DFT results

Calculations on TaPt3 (Pmmn) (-3% biaxial strain in the (001) plane, other dimensions held) with PBEsol yield a computed band-gap energy of 0.00 eV.
Calculations on rhombohedral K2ClBr (#166) ((0001) plane strained biaxially by -0.5%) with GW (G₀W₀@PBE) yield a computed band-gap energy of 7.28 eV.
With r2SCAN0+D4, we obtain for tetragonal In2SbP (#115) a computed band-gap energy of 0.98 eV.
Calculations on monoclinic Sn2SiGe7C10 (#5) (under +2.25% shear between [100] and [001]) with HSE06 yield a computed band-gap energy of 2.07 eV.
With LDA, we obtain for TaRuO4 (P21/c) (+3.6% uniaxial strain along [001]) a computed band-gap energy of 0.00 eV.
With PBE, we obtain for rhombohedral Nb2Ti3CN4 (#160) (+2% strain along [0001], no Poisson relaxation) a computed band-gap energy of 0.00 eV.
With GW (G₀W₀@PBE), we obtain for rhombohedral NbKO3 a computed band-gap energy of 3.85 eV.
Calculations on trigonal Al4ScBN6 (#156) (under an applied pressure of 3 GPa) with HSEsol yield a computed band-gap energy of 3.53 eV.